Simulation summary

Compound & Space group & Case & Theory & Remark & Result \\
\hline
Hf2SnSiO8 & Cmm2 & - & LDA+U & - & computed band gap 3.01 eV \\
PbZn3TeSe3 & Pm & - & MACE-MPA-0 (machine-learned potential) & - & heat of formation -0.52 eV per atom \\
K2Na2TiTe4 & C222 & ε_biax = -1% in the (100) plane & HSE06 & without LO-TO splitting & ω_max(Γ) 292 cm^-1 \\
θ-MnN & I4/mmm & +3% uniaxial strain along [110] & HSE06 & - & net magnetic moment μ 0.00 μB per atom \\